Computed values

Task: estimate the HSE06 result for a (10-11)-oriented surface of Br3 Ge1 In1 in R-3 (12.2 Å thin film).
Answer: E_vac − E_CBM 3.17 eV

Q: What does HISS give for a neutral Pd interstitial in CaYPd5Si2 in P4/mmm (36-atom cell)?
A: The density of states within about 0.4 eV of the Fermi energy is 0.313 states/eV per atom.

Q: What does PET-OMat-S (machine-learned potential) give for a neutral indium vacancy defect (site 3 of 4) in As5 In7 Sb2 in Immm (28-atom supercell, referenced to the pure elements)?
A: The energy of formation is 1.21 eV.

Q: What does r²SCAN+D3(BJ)-ATM give for a (100)-oriented surface of H1 O1 Se1 Y1 in P2₁/m (5.1 Å thin film)?
A: The ionization energy is 5.62 eV.

Task: estimate the HSE06 result for a (110)-oriented surface of Ca1 Cu1 Mg1 in P2₁/c (8.3 Å thin film).
Answer: calculated bandgap energy 0.00 eV

Task: estimate the HSE06 result for Mg6Cd9Bi2Se13 in Cm (middle pair).
Answer: calculated maximum gap around the Fermi energy 1.278 eV and calculated energy of the lowest unoccupied state relative to the highest occupied state 1.278 eV

Task: estimate the HSE06 result for neutral platinum on the aluminum site in Al2 Pt1 Si1 Sr1 in I4mm (25-atom supercell, referenced to the pure elements) (remark: doubtful: it includes the strain energy of another functional's geometry).
Answer: energy of formation -0.19 eV

Q: What does PET-OMAD-S (machine-learned potential) give for LaRhGe in I41md (remark: doubtful: it relaxed to a cell whose proportions differ from the given one's by over 8%)?
A: The stiffness matrix element C44 is 6.94 GPa, the isotropic Poisson ratio (VRH) is 0.448, the longitudinal wave speed cL in a polycrystal is 3.675 km s⁻¹, the S-wave velocity of the polycrystalline material is 1.131 km s⁻¹ and the θD^el is 137.4 K.

Task: estimate the GGA-PBEsol result for a (110)-oriented surface of orthorhombic barium vanadium sulfide (17.2 Å thin film).
Answer: density of states within about 0.2 eV of the Fermi energy 0.609 states/eV per atom, spin polarisation of the electronic states near the Fermi level 75.86 % and max. atomic spin moment ms 0.626 μB

Task: estimate the PBEsol+U result for a neutral chromium vacancy defect (4-fold site) in Cr3 K1 O8 in P-1 (supercell of 36 atoms) (remark: doubtful).
Answer: net spin magnetic moment per cell 5 μB and max. atomic spin moment ms 2.868 μB

Q: What does r²SCAN+SOC give for a neutral Ta vacancy (site 1 of 2) in HfTa4VC4 in P2/m (30-atom cell)?
A: The density of states within about 0.4 eV of the Fermi energy is 0.347 states/eV per atom.

Q: What does r²SCAN give for a neutral nitrogen vacancy defect (next to 4 Mo and 1 Ta) in Mo1 N3 Ta2 in Pmc2₁ (supercell of 24 atoms)?
A: The average outward breathing displacement of the defect's nearest neighbours is -0.049 angstrom and the greatest distance moved by any host atom is 0.136 angstrom.